(10-10) C14 YOs2 surface (space group P6_3/mmc, hexagonal), thickness t = 9.1 Å
functional: r2SCAN meta-GGA
surface energy: 2.27 J/m2

(001) Al surface, thickness t = 6.1 Å
functional: SevenNet-0 (machine-learned potential)
surface energy: 0.73 J/m2
measured: Al (Fm-3m): mean surface energy 0.98 J/m² (crystal-vapor)